CuTi6TeSe (P-6, No. 174) by rMS-RPBEl => near-Fermi-level density of states (DOS, window half-width ≈ 0.2 eV) 0.614 states/eV per atom
Sc3Y3C2 (C2/m, No. 12), ordering with C2/m symmetry, 50% of pairs unlike by DFT-PBEsol => mean atomic volume 21.8 Å³ per atom
Cd3Mg3S4Se2 (P3m1, No. 156) by hybrid DFT (HSE06) => computed smallest direct gap 2.357 eV, harmonic average of the effective mass of holes over crystal directions 0.519 m_e
HfSiO4 (F-43m, No. 216) by SevenNet-l3i5 (machine-learned potential) => lowest optical phonon frequency at Γ (imaginary shown as negative) 39.31 cm⁻¹
Hg2GeSiP4 (I-4, No. 82) by MS2 => computed smallest direct gap 1.115 eV
D022 TiAl3 (I4/mmm) by HSEsol => computed electronic band gap 0.00 eV [experiment: TiAl3 (phase not stated): band gap = 0 eV (metallic, no gap)]
GeHfO3 (R3m, No. 160) by DFT (r2SCAN) => harmonic average of the effective mass of holes over crystal directions 1.480 m_e, Voigt–Reuss–Hill shear modulus 52.18 GPa, isotropic Young's modulus in the Voigt–Reuss–Hill (VRH) scheme 138.6 GPa, C11 268.6 GPa, C12 145.9 GPa
Ir5V (Cmmm, No. 65) by MACE-MPA-0 (machine-learned potential) => Voigt–Reuss–Hill shear modulus 210.8 GPa, isotropic Young's modulus in the Voigt–Reuss–Hill (VRH) scheme 532.4 GPa, Hill-averaged Poisson ratio 0.263, polycrystalline longitudinal sound velocity 5.778 km s⁻¹, aggregate shear-wave velocity VS 3.277 km s⁻¹, Debye temperature from elastic constants 447.3 K
NbK3Se2Te2 (Fmm2, No. 42) by PBEsol+D3(BJ) => formation energy per atom -0.86 eV per atom
CdAgCuSiSe2Te2 (Ama2, No. 40) by r²SCAN+D3(BJ) => computed electronic band gap 0.53 eV
K2O (P42/mnm, No. 136) by DFT (r2SCAN) (remark: without LO-TO splitting) => highest-frequency Γ mode without LO–TO splitting 277 cm⁻¹
Ni9Fe2As (P4/mmm, No. 123), under 2.5 GPa pressure by DFT-PBEsol => net magnetic moment μ 0.84 μ_B/atom
MoZn5 (P-62m) by PBEsol+SOC => near-Fermi-level density of states (DOS, window half-width ≈ 0.2 eV) 0.474 states/eV per atom
CuPtCe2Mg4 (Amm2, No. 38) by hybrid DFT (HSE06) => computed electronic band gap 0.00 eV
IrMn3 (I4/mmm, No. 139), +2.4% (001) biaxial strain by DFT-PBEsol => mean atomic volume 11.7 Å³ per atom
ordered Al0.5Ga0.5S (Cm, No. 8) by rVV10 => bulk modulus K 35 GPa
Ti6Co5Ir (Immm) by DFT (r2SCAN) => near-Fermi-level density of states (DOS, window half-width ≈ 0.4 eV) 0.639 states/eV per atom, spin polarisation near the Fermi level 65.09 %, maximum local spin moment 1.467 μ_B
C3H9ClSn (P21/m, No. 11) by SCAN+rVV10 => computed electronic band gap 5.07 eV
Ca2SnO4 (Pbam), -1.5% biaxial strain in the (010) plane by hybrid DFT (HSE06) => d_max from O to its first coordination shell 2.514 Å, εzz (z normal to the (010) plane) 1.539 %
Ga2Rh (Fm-3m, No. 225) by DFT (LDA) => bulk modulus K 138 GPa
Ni7Ir5 (P3m1, No. 156) by SevenNet-0 (machine-learned potential) => C44 58.96 GPa, Hill-averaged Poisson ratio 0.376, polycrystalline longitudinal sound velocity 4.893 km s⁻¹, aggregate shear-wave velocity VS 2.184 km s⁻¹, Debye temperature from elastic constants 314.9 K
SnSi5 (P-3m1, No. 164) by DFT-PBEsol => mean atomic volume 21.8 Å³ per atom
Zn5MgS4Te2 (R3, No. 146) by hybrid DFT (HSE06) => formation energy per atom -0.89 eV per atom
Al4Pt2Ru (C2/m, No. 12) by SevenNet-0 (machine-learned potential) => formation energy per atom -0.71 eV per atom